Calculated properties

crystal & space group & case & functional & result \\
\hline
As$_{5}$Sc$_{4}$Ti & - & (100) slab, parent-cubic {310} orientation, with a thickness of about 8 Å & MS0 & work function 3.93 eV \\
AuCoNSr$_{2}$ & P4/mmm & Fe$_\text{Au}$, substitution level 1/6 & DFT-HSE06 & spin polarisation near the Fermi level -1.10 %; net spin moment of the cell 3.106 μB; largest spin moment on one atom 3.148 μB \\